DFT results

YCu2Zn in #62 was studied in r²SCAN, where its occupation n_4d per Y atom equals 2.5, its occupied Y 4d band center relative to the Fermi level equals -2.40 eV, its occupation n_3d per Cu atom equals 9.7, its occupied Cu 3d band center relative to the Fermi level equals -3.27 eV, its occupation n_3d per Zn atom equals 9.9 and its occupied Zn 3d band center relative to the Fermi level equals -7.38 eV.
Within r²SCAN, Ta4MnCo in #97 is found to have an electric field gradient Vzz at Ta of 9.39 ×10²¹ V/m², a (Vxx − Vyy)/Vzz at the Ta site of 0.18, a Ta NQCC (absolute value) of 720 MHz, a position of the highest-frequency peak in the tantalum NQR spectrum of 154 MHz, an electric field gradient Vzz at Mn of -1.13 ×10²¹ V/m² and a (Vxx − Vyy)/Vzz at the Mn site of 0.00.
Within r2SCAN+U, Zn2FeSbO6 in #146 is found to have an average atomic basin volume of zinc from Bader analysis of 9.2 Å3, an average atomic basin volume of iron from Bader analysis of 7.7 Å3, an average atomic basin volume of antimony from Bader analysis of 8.9 Å3 and an average atomic basin volume of oxygen from Bader analysis of 11.9 Å3.
Within r²SCAN, Sr2RhZrO6 in #225 is found to have a N_4d(EF) of Sr in states/(eV·Sr atom) of 0.046, a N_4d(EF) of Rh in states/(eV·Rh atom) of 1.78, a N_4d(EF) of Zr in states/(eV·Zr atom) of 0.025 and a N_2p(EF) of O in states/(eV·O atom) of 0.21.